First-principles data

[revTPSS] CdSn5O6 (Pm), at 2.5 GPa: density of states within about 0.4 eV of the Fermi level = 0.081 states/eV per atom
[DFT (r2SCAN)] hexagonal LaAg2 (P6/mmm): volume = 24.7 Å³ per atom